Q: What does r2SCAN molecular dynamics give for the recoil ejection of N from the surface of surface obtained by adding 7.6 N atoms per nm² to bare Mo(100) (N atom 0.03 Å below the topmost atom, with 4 N-Mo bonds to the surface, 7.563 eV recoil along the outward surface normal, 0.79 nm² cell, 0 K, single trajectory)?
A: The kinetic energy of the N along the normal (at 5.42 fs) is 6.37 eV, the kinetic energy of the N along the normal (at 11.67 fs) is 4.10 eV, the kinetic energy of the N along the normal (at 18.35 fs) is 2.30 eV, the kinetic energy of the N along the normal (at 29.52 fs) is 1.07 eV, the kinetic energy of the N along the normal (at 44.87 fs) is 0.59 eV and the kinetic energy of the N along the normal (at 64.52 fs) is 0.38 eV.